Calculated properties

Crystal, Space group, System, Theory, Remark, Surface energy [J/m2]
VIrBe4, F-43m, (110) surface, DFT (PBEsol), -, 2.98
Te3Tl2(20-1), C2/c, -, r2SCAN meta-GGA, -, 0.22
BiRbTe2(10-17), R-3m, -, r2SCAN+rVV10, -, 0.35
D03 Fe3Ga, Fm-3m, (311) surface, r2SCAN meta-GGA, -, 1.92
Gd3Ga5O12, Ia-3d, (110) surface, r2SCAN meta-GGA, -, 1.87
C2F6(021), C2/m, -, r2SCAN+rVV10, -, 0.10
Mn6Sn6Y(10-11), P6/mmm, -, r2SCAN meta-GGA, -, 0.90
Pd2SrZn2(112), I4/mmm, -, r2SCAN meta-GGA, -, 0.97
AgLuTe2(11-20), P3m1, -, r2SCAN meta-GGA, -, 0.44
Ga4GeSb2Se(112), I-4, -, r2SCAN meta-GGA, may be polar, 0.65
NaMgBO3, C2/c, (001) surface, r2SCAN meta-GGA, -, 1.14
BeGe2N4Zn(010), Pc, -, r2SCAN meta-GGA, -, 1.97
Ti4CO, I41md, (100) surface, r2SCAN meta-GGA, -, 2.43
P2Te3(010), P21/c, -, r2SCAN+rVV10, -, 0.19
Ruddlesden-Popper FeO4Sr2(110), -, -, r2SCAN meta-GGA, -, 0.82
ordered In0.5Al0.5S(11-20), P3m1, -, r2SCAN+rVV10, -, 0.38